Computed values

rhombohedral NbGaMg₂O₆ [R3] was studied in r2SCAN, where its mass per unit volume equals 4.91 g/cm^3, its energy relative to competing phases equals 47 meV per atom and its crystal binding energy relative to isolated atoms equals 5.70 eV/atom.